Computed values

Within r2SCAN+rVV10, the band of the antisymmetric Si-C stretch of CH3 bonded to Si (mixed with the rock of CH3 bonded to Si; skeletal bend at Si bonded to two C, N and O; one mode per cell) at the reacting site after the step O-H* + SiMe3(NC4H8) → O-SiMe2(NC4H8)* + CH4 on a-SiO2 surface at a coverage of 4.1 OH/nm² (1.5 nm² cell) (remark: such values missed their lab check in r2SCAN+rVV10; one small patch, and a learned potential made the glass; the product may have lower forms) is found to have a harm. freq. of 806 1/cm and a vibrational wavenumber in the harmonic approximation with hydrogen exchanged for deuterium of 725 1/cm.